Calculated properties

Calculations on the band of the Si-O stretch of OH bonded to Si (mixed with the bend of OH bonded to Si; motion of the slab's own bonds; the lower in wavenumber of 2 such; one mode per cell) at the reacting site after the step O-H* + HfCp2Cl2 → O-Hf(C5H5)2Cl* + HCl on α-cristobalite SiO2(101) with 4.9 single silanols per nm² (1.6 nm² cell) with PBEsol (remark: such values missed their lab check in r2SCAN+rVV10; the product may have lower forms) yield an ω_harm of 871 cm^-1.
With r2SCAN, we obtain for C on Si's site next to Sc on Si's site in 4H-SiC [P63mc] (4H polytype, charge -1, C1 symmetry, local vibrational mode: the 3rd highest of 5, in a phonon gap) (remark: its lab check passed, but had no case like this) a harmonic vibrational wavenumber of 680 cm^-1, a harmonic wavenumber for a supercell of 96 lattice sites with single-k-point sampling of 678 cm^-1 and a harmonic LVM frequency (defect carbon as ¹³C instead of ¹²C) of 677 cm^-1.
Calculations on the band of the antisymmetric C-H stretch of CH2 bonded to C and Si (mixed with the antisymmetric C-H stretch of CH2 bonded to two C; one mode per cell) at the reacting site after the step O-H* + Si(nPr)Cl3 → O-Si(nPr)Cl2* + HCl on OH-covered monoclinic HfO2(-111) (2.3 terminal OH nm⁻², 2.3 bridging OH nm⁻²) (1.3 nm² surface cell) with PBEsol (remark: such values missed their lab check in r2SCAN+rVV10; the product may have lower forms) yield an ω_harm of 2995 cm^-1.
Calculations on the band of the C-O stretch of CO bonded to Ru (mixed with the C-O stretch of CO bonded to W; one mode per cell) at the reacting site after the step W(CO)6 → W(CO)5* + CO* on bare Ru(0001) (1.0 nm² cell) with rev-vdW-DF2 (remark: such values missed their lab check in r2SCAN+rVV10; the product may have lower forms) yield an ω_harm of 1959 cm^-1.
Calculations on a loss peak (mostly the antisymmetric B-F stretch of F bonded to B) in the infrared difference spectrum (after less before, reacting groups only, field normal to the surface, 20 cm-1 line width) of the step F* + BF2* → BF3 (earlier: BF3 dissociates at its bond to F) on Rh(111) (clean) (1.0 nm² surface cell) with r²SCAN+rVV10 (remark: such values missed their lab check in r2SCAN+rVV10; the product may have lower forms) yield an ω_harm of 1183 cm^-1.
Calculations on the band of the C-C stretch of C bonded to two C and two Mo (mixed with the bend of CH bonded to two C and two Mo; C-C stretch of CH bonded to two C and Mo; one mode per cell) at the reacting site after the step C5H5* → C5H4* + H* (earlier: Cp is adsorbed alone) on Mo(110) (clean) (1.1 nm² surface cell) with rev-vdW-DF2 (remark: such values missed their lab check in r2SCAN+rVV10; the product may have lower forms) yield an ω_harm of 1246 cm^-1.
Calculations on a gain peak (mostly the scissor of BH2 bonded to C and Si) in the infrared difference spectrum (after less before, reacting groups only, field normal to the surface, 20 cm-1 line width) of the step BH3(g) → BH2* + H* (at the two atoms of one dimer (bare Si and bare C)) on clean, 2×1-reconstructed (001) face of silicon (2.4 nm² surface cell) with r²SCAN+rVV10 (remark: the product may have lower forms) yield an ω_harm of 1211 cm^-1.
With rev-vdW-DF2, we obtain for the band of the umbrella of CH3 bonded to O (2 modes per cell) at the reacting site after the step N-H* + SiPh(OMe)3 → N-SiPh(OMe)2* + MeOH on β-Si3N4(0001) with 6.0 NH2 and 6.0 NH per nm² (1.5 nm² cell) (remark: such values missed their lab check in r2SCAN+rVV10; the product may have lower forms) an intensity-weighted ⟨ν̃_harm⟩ of 1425 cm^-1.
With r2SCAN, we obtain for the N–Si complex (NO–SiAl) in sapphire (Al2O3) (charge -2, C1 symmetry, local vibrational mode: the only one, shared by the defect's N and Si) (remark: its lab check passed, but had no case like this) a harmonic vibrational wavenumber of 997 cm^-1, a harmonic wavenumber for ²⁸Si → ³⁰Si isotopic substitution at the Si atom of the defect of 990 cm^-1 and a harmonic vibrational frequency with the defect's ¹⁴N replaced by ¹⁵N of 975 cm^-1.
With RPBE at r²SCAN's lattice, we obtain for Si on Ga's site next to a vacancy of Ga in wurtzite GaN [P63mc] (charge 0, C1 symmetry, local vibrational mode: the 2nd highest of 7, mostly of atoms other than the defect's Si) (remark: the ground state's spin is unsure; may lie within the host's longitudinal optical band) a harmonic vibrational wavenumber of 752 cm^-1.
With rev-vdW-DF2, we obtain for the band of the O-H stretch of OH bonded to Ga (2 modes per cell) at the reacting site before the step O-H* + O-AlCl2* → (O)2AlCl* + HCl (earlier: AlCl3 monomer binds at O-H and loses Cl as HCl) on OH-terminated amorphous InGaZnO4 (6.9 OH nm⁻²) (1.2 nm² surface cell) (remark: such values missed their lab check in r2SCAN+rVV10; one small patch, and a learned potential made the glass; other bonds also changed, which the equation doesn't show) an intensity-weighted ⟨ν̃_harm⟩ of 3671 cm^-1.